Simulation summary

| Crystal | Space group | Case | Method | Remark | Result |
|---|---|---|---|---|---|
| monoclinic Ru8Al15Sb | C2 | - | r2SCAN+rVV10 | - | maximum spin magnetic moment on a single atom 0.001 μB |
| orthorhombic YPdGe2 | Cmcm | - | SevenNet-l3i5 (machine-learned potential) | - | enthalpy of formation -0.74 eV atom⁻¹ |
| Hf2Si (dihafnium silicide) | - | (100)-oriented slab, around 10 angstroms thick, outermost hafnium swapped out for niobium | vdW-DF-cx | - | workfunction 3.37 eV |
| NaSnF2Cl | P21/m | - | HSE06 | - | calculated largest energy gap near the Fermi level 4.702 eV; calculated electronic gap between occupied and empty levels 4.702 eV |
| Y4ScAu5 | P4/mmm | (110) surface, 9.9 Å film | HISS | - | workfunction 3.49 eV |
| rhombohedral KLaSSe(11-20) slab | R3m | 8.6 Å thick layer | HSE06 | - | average nearest-neighbour interatomic distance 2.892 angstrom; z_max − z_min of the slab's atomic positions 6.701 angstrom; minimum interatomic distance 2.725 angstrom |
| hexagonal IrCo2Ni(11-20) slab | P-6m2 | 6.5 Å thick layer | HSE03 | - | workfunction 4.33 eV |
| orthorhombic MnPt4CoNi3 | Imm2 | - | HSE06 | doubtful: it includes the strain energy of another functional's geometry | enthalpy of formation -0.37 eV atom⁻¹ |
| Ir3Ni | P-6m2 | (11-20) surface, 8.1 Å film | r2SCAN+SOC | doubtful: it includes the strain energy of another functional's geometry | surface formation energy 2.84 J m⁻² |
| B1 columbium carbide | - | substitutional La impurity at the Nb site, site fraction 1/27 | r²SCAN | doubtful | energy of substitution 3.69 eV |
| tetragonal Ba2RuN2 | I4/mmm | substitutional La impurity at the Ba site, site fraction 1/10 | SOGGA | - | energy of substitution -0.91 eV |
| orthorhombic SrAgAl2Si(100) slab | Imm2 | 8.4 Å thick layer | LDA | doubtful: it includes the strain energy of another functional's geometry | surface formation energy 1.16 J m⁻² |
| tetragonal MoAl4(001) slab | I4/m | 10.5 Å thick layer | r2SCAN+SOC | - | workfunction 4.47 eV |
| monoclinic Pt3Cu4(100) slab | C2/m | 10.4 Å thick layer | EAM (force field) | - | surface formation energy 2.31 J m⁻² |
| rhombohedral MgHg3SeTe3(11-20) slab | R3m | 4.5 Å thick layer | r2SCAN+D4 | - | calculated direct gap E_g,dir 1.813 eV |
| KAlSiO4 | I-4 | Ge substituting for Al, 1 in 4 | r²SCAN | - | total magnetic moment per cell 1 μB; maximum spin magnetic moment on a single atom 0.281 μB |
| monoclinic Sr2ZnIn2 | C2/m | neutral vacant Zn site, 30-atom supercell, referenced to the pure elements | HSE06 | doubtful: it includes the strain energy of another functional's geometry | formation enthalpy 1.14 eV |
| SrMnF5 | C2/c | S substituting for F (site 1 of 3), 1 in 20 | PBEsol | not the ground state | energy of substitution 3.67 eV |
| cubic Y6In2C(111) slab | Fm-3m | 11.2 Å thick layer | r²SCAN | - | surface formation energy 1.03 J m⁻² |
| rhombohedral InGa2AlO6 | R-3 | - | PBEsol | - | Debye temperature (elastic) 595.9 K |
| CuCNSe | Cmc21 | - | HSE06 | - | unit-cell parameter a 4.104 angstrom; b 7.113 angstrom; unit cell dimension c 11.22 angstrom; mass density 3.419 g cm⁻³; average nearest-neighbour interatomic distance 1.517 angstrom; mean Se NN distance 1.820 angstrom |
| tetragonal MgCdZn2O4 | I-4m2 | - | MACE-MPA-0 (machine-learned potential) | - | c44 71.93 GPa; ν (Hill average) 0.322; longitudinal wave velocity of the polycrystalline aggregate 6.051 km/s; transverse sound velocity v_t of the polycrystalline aggregate 3.104 km/s; Debye temperature (elastic) 464.9 K |
| KNaCu2Te2 | P-3m1 | (11-20) surface, 6.6 Å film | r²SCAN | - | E_vac − E_VBM 4.48 eV |
| monoclinic SrB2S4 | P2/m | substitutional O impurity at the S site (site 2 of 2), site fraction 1/16 | HSE06 | - | unit-cell parameter a 5.093 angstrom; b 10.26 angstrom; unit cell dimension c 10.27 angstrom; average of the 2 shortest interatomic distances from the doping site 1.459 angstrom; relative change in volume per atom -2.381 % |